crystal, system, theory, remark, solute-induced increase in specific grain boundary resistance [fΩ m²], areal resistance [fΩ m²], R̄ [%], G/A (Landauer) [×10¹⁵ S/m²]
(21-31) twin in hcp Ru with H atoms at the boundary, "interstitial, 3.21 solute atoms per nm²", LAK + Landauer transport, the same calculation in r2SCAN missed its lab check on pure metals' clean boundaries; may not be converged, 0.004, 0.782, 54.3, 0.6937
Ta at the Σ9 (221)[1-10] symmetric tilt grain boundary in bcc Mo, "substituting for Mo, 3.36 solute atoms per nm²", LAK + Landauer transport, the same calculation in r2SCAN missed its lab check on pure metals' clean boundaries; may not be converged, -0.208, 0.737, 45.9, 0.6225
Mn at the Σ9 (221)[1-10] symmetric tilt grain boundary in fcc Cu, "substituting for Cu, 5.21 solute atoms per nm²", r2SCAN + Landauer transport, this method missed its lab check on pure metals' clean boundaries; what a magnetic solute adds depends strongly on the functional; may not be converged, 0.094, 0.344, 28.2, 0.8191